Calculated properties

## Cu2NiSr in R-3m
DFT-PBEsol results
ΘD (elastic): 285.4 K

## F6LiPdRb in P312, (11-20) facet, 5.2 Å thick film
DFT-HSE06 results
E_vac − E_CBM: 6.49 eV

## Ag2AuCu5 in Cmmm
PET-MAD-S 1.6 (machine-learned potential) results
atomic volume: 13.8 Å3/atom

## Cd3Se4Sn in I-42m, (100) facet, 15.6 Å thick film
r2SCAN+D3(BJ) results
ionisation energy: 5.20 eV

## BiCaMg2P in P3m1, (11-20) facet, 8.9 Å thick film
DFT-r2SCAN results
E_vac − E_CBM: 3.09 eV

## CsSiTe3 in Cc, I substituting for Te (site 2 of 6), 1 in 24
DFT-HSE06 results
energy of substitution: 0.38 eV

## InGaAl3Sb5 in Imm2, (010) surface, 6.6 Å film
mBEEF results
ionisation energy: 5.07 eV

## Ca3Sn in P63/mmc, (0001) surface, 5.6 Å film
DFT-r2SCAN results
surface energy: 0.74 J/m2

## FeTa5 in C2/m
DFT-r2SCAN results
mean Ta–neighbor distance (8 nearest neighbors): 2.811 Å

## BaInP in Pnma, (100) surface, 3.8 Å film
DFT-HSE06 results
E_vac − E_CBM: 2.53 eV

## Al3Cu2PtZr3 in P31m, V_Cu^×, 27-site supercell
HISS results
DOS near EF (about ±0.4 eV): 0.425 states/eV per atom

## NbZr2 in P4/nmm, V_Zr^× (13-fold site), 24-atom cell, Nb-rich growth conditions
r2SCAN+SOC results
remark: doubtful: it includes the strain energy of another functional's geometry
formation enthalpy: 2.82 eV

## galena (lead sulfide) in Fm-3m, Pd_Pb, 1 out of 16
DFT (LDA) results
energy of substitution: 2.10 eV

## BrINbSe2 in P-1, 2D sheet, 4 monolayers
r2SCAN+D3(BJ) results
remark: doubtful
directional harmonic mean hole mass ⟨1/mh*⟩⁻¹: 2.204 m₀

## Nb2RuTa2 in I4/mmm, (110) facet, 4.5 Å thick film
DFT-HSE06 results
DOS near EF (about ±0.2 eV): 0.894 states/eV per atom

## Rh2AsSb in P21/c
DFT-r2SCAN results
atomic volume: 17.1 Å3/atom